## CBr4 in Cmc21
optB88-vdW results
hole effective mass (harmonic mean over directions): 1.176 mₑ

## CaAuF5 in P-1
r²SCAN results
remark: doubtful
me*: 4.06 mₑ

## Pb3CoLa5 in #193
GGA-PBE results
cell length a: 9.661 Å
c-axis lattice parameter: 7.153 Å

## Mo4Ta2Nb3 in #164
MACE-MPA-0 (machine-learned potential) results
B0: 251 GPa

## GaCd2LiS4 in #121
vdW-DF-C09 results
hole effective mass (harmonic mean over directions): 0.466 mₑ

## KLi2ICl2 in #121
r²SCAN results
calculated direct gap Eg,dir: 5.203 eV

## NiCo3 in #59
r²SCAN results
remark: doubtful: it includes the strain energy of another functional's geometry
heat of formation: -0.03 eV/atom

## Zn6Cd3BeS10 in #6
GGA-PBEsol results
atomic volume: 20.2 Å3/atom

## Ti5As3 in #193
GGA-PBEsol results
heat of formation: -0.94 eV/atom

## MgHg2Be2Te5 in R3m
r²SCAN results
me*: 0.11 mₑ

## AlZr6Si in #187
PET-OMAD-S (machine-learned potential) results
remark: without LO-TO splitting
highest Γ-point phonon frequency: 298 cm⁻¹

## CrPd2 in P21/m, +2.4% biaxial strain in the (001) plane
PBEsol+DMFT results
maximum dynamically screened moment of a d shell in the paramagnetic state: 4.101 μB
instantaneous d-shell moment (maximum over sites): 4.228 μB

## In5IrHf in #123
PET-OMat-S (machine-learned potential) results
elastic stiffness constant C44: 32.21 GPa
νH: 0.339
polycrystalline P-wave velocity: 3.507 km/s
transverse acoustic velocity vT in polycrystalline form: 1.729 km/s
Debye temperature from elastic constants: 205.4 K

## TiBa2O3H in #71
BEEF-vdW results
heat of formation: -2.39 eV/atom

## Ru7Ti2 in #69, in the Ti2Al7 lattice
HSE results
DOS near EF (about ±0.2 eV): 1.067 states/eV per atom

## NiCoSc2O6 in #14
r²SCAN results
crystal density: 5.288 g cm⁻³
mean NN distance: 1.933 Å
cell length a: 4.870 Å
length of lattice vector b: 5.231 Å
c-axis lattice parameter: 8.834 Å
β (conventional cell): 122.1 degrees

## Ni8Pt3Fe in #10
SevenNet-l3i5 (machine-learned potential) results
atomic volume: 12.1 Å3/atom

## NiUP2 in #129, under biaxial strain of +1% in the (001) plane
GGA-PBEsol results
DOS near EF (about ±0.2 eV): 1.255 states/eV per atom
spin polarisation near the Fermi level: 64.24 %
largest on-site spin moment: 1.013 μB
ΔE vs. the undeformed cell: 1.911 meV/atom
mean in-plane stress (negative in compression): 2.049 GPa

## CrCo7 in P4/mmm, +3% biaxial strain in the (001) plane
GGA-PBEsol results
remark: doubtful
lattice strain Δd/d0 of the (001) planes: -3.401 %

## Fe12Si5 in #155
GGA-PBEsol results
heat of formation: -0.32 eV/atom

## Sb2AsTe2 in #12
r2SCAN+D3(BJ) results
heat of formation: -0.05 eV/atom

## Li2MgSiS4 in #5
HSE results
calculated E_gap: 4.51 eV

## SnVTi2 in #63
r²SCAN results
atomic volume: 16.9 Å3/atom

## RuIr3O8 in Immm, -2% biaxial strain in the (100) plane
GGA-PBEsol results
calculated E_gap: 0.00 eV